Task: estimate the GGA-PBEsol result for TaPO5 in P4/nmm.
Answer: ΔEf -2.63 eV per atom

Q: What does HSE give for YSF in P4/nmm?
A: The ΔEf is -2.88 eV per atom.

Q: What does PET-OMAD-S (machine-learned potential) give for Ag₂Pt in Cmcm?
A: The ΔEf is 0.06 eV per atom.

Task: estimate the r²SCAN result for W₃Nb₂Ta in P4/mmm.
Answer: ΔEf -0.06 eV per atom

Q: What does PET-MAD-S 1.6 (machine-learned potential) give for HfRb₂F₆ in P3̄m1?
A: The ΔEf is -3.73 eV per atom.

Task: estimate the PET-MAD-S 1.6 (machine-learned potential) result for ZrTi3N4 in I4/mmm.
Answer: ΔEf -1.93 eV per atom

Q: What does r²SCAN give for In₃PtLa₄ in Pmm2?
A: The ΔEf is -0.74 eV per atom.

Q: What does DFT-LDA give for Hg₄Cd₂STe₅ in P3m1 (remark: doubtful: it includes the strain energy of another functional's geometry)?
A: The ΔEf is -0.20 eV per atom.

Q: What does HSE give for SnTaSi₂CGe₃ in Cm?
A: The ΔEf is 0.42 eV per atom.

Task: estimate the DFT-LDA result for CdZnHgSe₃ in Cc (remark: doubtful: it includes the strain energy of another functional's geometry).
Answer: ΔEf -0.45 eV per atom

Q: What does SevenNet-0 (machine-learned potential) give for InAgAuPd in P4₂/mmc?
A: The ΔEf is -0.27 eV per atom.

Q: What does HSE give for Ag₂Te₂S in C2/m?
A: The ΔEf is -0.01 eV per atom.